DFT results

Co3La4O9 (space group Pnma) by r2SCAN+U => heat of formation -2.80 eV per atom
BiScTe3 (space group R3m) by HSE06+D3 => heat of formation -0.83 eV per atom
Pt7Cu5 (space group C2/m) by r2SCAN+rVV10 => heat of formation -0.15 eV per atom
AgLaF4 (space group P-6) by HSEsol => heat of formation -3.26 eV per atom
PdMg3 (space group P63/mmc) by r²SCAN => heat of formation -0.39 eV per atom
Sn3Y2Sb (space group I41/amd) by r2SCAN+rVV10 => heat of formation -0.76 eV per atom
CuYSi2 (space group Cmcm) by r²SCAN => heat of formation -0.61 eV per atom
SnZrSe4 (space group P2/m) by HSE06 => heat of formation -0.92 eV per atom